Crystal & System & Functional & Remark & Enthalpy at 298 K relative to the separated reactants [kJ/mol] \\
\hline
reactant complex (RC) for the ligand-exchange reaction ScBr$_{3}$ + SiCl(CH$_{3}$)$_{3}$ → ScBr$_{2}$Cl + SiBr(CH$_{3}$)$_{3}$ in the gas phase & singlet state & r2SCAN-D4//ωB97X-D3(BJ) & not checked against measurements & -94.9 \\